DFT results

[HSE06+SOC] KZn(CO3)F (space group P-6c2, #188), negative charge carriers (e⁻): S at carrier concentration 1e+18 cm⁻³ and T = 300 K = -425 μV/K, S at carrier concentration 1e+19 cm⁻³ and T = 300 K = -232 μV/K, S at carrier concentration 1e+20 cm⁻³ and T = 300 K = -79 μV/K